First-principles data

Formula  Symmetry  experimental value  Method  Remark  Result
NbTe2Cl5  P-1  -  r²SCAN+rVV10  the magnetic order is undecided  maximum local magnetic moment 0.28 μB; saturation magnetic polarisation Js 0.00 T; min(E_non-FM) − EFM -1 meV per magnetic atom
PbLa2MnO6  R3  -  r²SCAN+U  -  maximum local magnetic moment 4.11 μB; saturation magnetic polarisation Js 0.00 T; min(E_non-FM) − EFM -35 meV per magnetic atom
Ba3FeOsO7  Amm2  -  r²SCAN+U  the magnetic order is undecided  maximum local magnetic moment 3.78 μB; saturation magnetic polarisation Js 0.11 T; min(E_non-FM) − EFM -104 meV per magnetic atom
AgMoO2F4  P-1  -  DFT-HSE06  -  maximum local magnetic moment 0.61 μB; saturation magnetic polarisation Js 0.00 T
V3NiH8  Pm-3m  -  DFT-r2SCAN  -  maximum local magnetic moment 1.33 μB; saturation magnetic polarisation Js 0.26 T; magnitude of the spin polarization at the Fermi level 29 %; min(E_non-FM) − EFM -192 meV per magnetic atom
SrMn4Al8  I4/mmm  -  DFT-r2SCAN  -  maximum local magnetic moment 3.22 μB; saturation magnetic polarisation Js 0.00 T; magnitude of the spin polarization at the Fermi level 0.0 %; min(E_non-FM) − EFM -22 meV per magnetic atom
CuMnF5  P-1  -  DFT-r2SCAN  -  maximum local magnetic moment 3.19 μB; saturation magnetic polarisation Js 0.40 T; min(E_non-FM) − EFM -44 meV per magnetic atom
NaMoF4  P21/c  -  r²SCAN+U  -  maximum local magnetic moment 1.70 μB; saturation magnetic polarisation Js 0.00 T; min(E_non-FM) − EFM -3 meV per magnetic atom
MnOF  Pmmn  -  r²SCAN+rVV10  -  maximum local magnetic moment 3.38 μB; saturation magnetic polarisation Js 0.00 T; magnitude of the spin polarization at the Fermi level 0.0 %; min(E_non-FM) − EFM -1 meV per magnetic atom
Ba4CoO5  P4/nmm  -  DFT-r2SCAN  -  maximum local magnetic moment 2.37 μB; saturation magnetic polarisation Js 0.00 T
Ba2Cr2N5  C2/c  -  DFT-r2SCAN  the magnetic order is undecided  maximum local magnetic moment 0.25 μB; saturation magnetic polarisation Js 0.00 T; magnitude of the spin polarization at the Fermi level 0.0 %; min(E_non-FM) − EFM -3 meV per magnetic atom
Ag2NiCoF6  P21/c  -  DFT-PBE  -  maximum local magnetic moment 2.50 μB; saturation magnetic polarisation Js 0.00 T; min(E_non-FM) − EFM -93 meV per magnetic atom
CmB6  Pm-3m  -  DFT-PBE  -  maximum local magnetic moment 6.52 μB; saturation magnetic polarisation Js 0.00 T; magnitude of the spin polarization at the Fermi level 0.0 %; min(E_non-FM) − EFM -11 meV per magnetic atom
stibivanite-2M (VSb2O5)  -  -  r²SCAN+U  -  maximum local magnetic moment 0.69 μB; saturation magnetic polarisation Js 0.00 T; min(E_non-FM) − EFM -2 meV per magnetic atom
Fe5Se6  Pmm2  -  DFT-r2SCAN  -  maximum local magnetic moment 3.22 μB; saturation magnetic polarisation Js 0.00 T; min(E_non-FM) − EFM -357 meV per magnetic atom
BaCrRuH6  I41md  -  DFT-r2SCAN  -  maximum local magnetic moment 2.64 μB; saturation magnetic polarisation Js 0.43 T; magnitude of the spin polarization at the Fermi level 100 %; min(E_non-FM) − EFM 25 meV per magnetic atom
Ag2MnSe2  P-3m1  -  r²SCAN+rVV10  -  maximum local magnetic moment 4.46 μB; saturation magnetic polarisation Js 0.00 T; magnitude of the spin polarization at the Fermi level 0.0 %; min(E_non-FM) − EFM -9 meV per magnetic atom
Gd2MnAu2  Immm  -  DFT-r2SCAN  -  maximum local magnetic moment 7.30 μB; saturation magnetic polarisation Js 1.15 T; magnitude of the spin polarization at the Fermi level 49 %; min(E_non-FM) − EFM -93 meV per magnetic atom
Ba7Rh2O11  I4/mmm  -  DFT-r2SCAN  the magnetic order is undecided  maximum local magnetic moment 0.57 μB; saturation magnetic polarisation Js 0.00 T; magnitude of the spin polarization at the Fermi level 0.0 %; min(E_non-FM) − EFM 0.0 meV per magnetic atom
(H3O)CoF3  R3c  -  DFT-r2SCAN  -  maximum local magnetic moment 2.61 μB; saturation magnetic polarisation Js 0.00 T; min(E_non-FM) − EFM -49 meV per magnetic atom
Mn3Ru  I4/mmm  -  DFT-r2SCAN  -  maximum local magnetic moment 3.72 μB; saturation magnetic polarisation Js 0.85 T; magnitude of the spin polarization at the Fermi level 65 %; min(E_non-FM) − EFM -341.6 meV per magnetic atom
Gd3MgH8  Pm-3m  -  DFT-r2SCAN  -  maximum local magnetic moment 6.94 μB; saturation magnetic polarisation Js 1.89 T; magnitude of the spin polarization at the Fermi level 16 %; min(E_non-FM) − EFM 22 meV per magnetic atom
ZnMoCl4  C2/m  -  r²SCAN+U+rVV10  -  maximum local magnetic moment 2.55 μB; saturation magnetic polarisation Js 0.00 T; min(E_non-FM) − EFM -520 meV per magnetic atom
Ra2TiTcO6  Amm2  -  r²SCAN+rVV10  -  maximum local magnetic moment 1.52 μB; saturation magnetic polarisation Js 0.00 T; min(E_non-FM) − EFM -364 meV per magnetic atom
V3PtC  Pm-3m  -  DFT-r2SCAN  -  maximum local magnetic moment 0.74 μB; saturation magnetic polarisation Js 0.00 T; magnitude of the spin polarization at the Fermi level 0.0 %; min(E_non-FM) − EFM -14 meV per magnetic atom
Cs2MnP2O7  Cm  -  r²SCAN+U  -  maximum local magnetic moment 4.18 μB; saturation magnetic polarisation Js 0.00 T; min(E_non-FM) − EFM -3 meV per magnetic atom
LiLa2NiO6  R-3  -  r²SCAN+U  -  maximum local magnetic moment 0.18 μB; saturation magnetic polarisation Js 0.10 T; magnitude of the spin polarization at the Fermi level 99 %; min(E_non-FM) − EFM 51 meV per magnetic atom
NaGdRhH6  F-43m  -  DFT-r2SCAN  the magnetic order is undecided  maximum local magnetic moment 6.92 μB; saturation magnetic polarisation Js 0.00 T; magnitude of the spin polarization at the Fermi level 0.0 %; min(E_non-FM) − EFM -2 meV per magnetic atom
CuZnMn3O8  Cm  -  DFT-PBE  -  maximum local magnetic moment 2.39 μB; saturation magnetic polarisation Js 0.00 T; min(E_non-FM) − EFM -5 meV per magnetic atom
UO2  Pnma  UO2 (fluorite, Fm-3m): ordered moment = 1.74 μB (for U)  DFT-r2SCAN  -  maximum local magnetic moment 1.63 μB; saturation magnetic polarisation Js 0.60 T; min(E_non-FM) − EFM 14 meV per magnetic atom
CuSnF6  P-1  -  optB86b-vdW  the magnetic order is undecided  maximum local magnetic moment 0.74 μB; saturation magnetic polarisation Js 0.11 T
LaBeSi  P-6m2  -  DFT-PBE  -  maximum local magnetic moment 0.13 μB; saturation magnetic polarisation Js 0.09 T; magnitude of the spin polarization at the Fermi level 46 %; min(E_non-FM) − EFM 11 meV per magnetic atom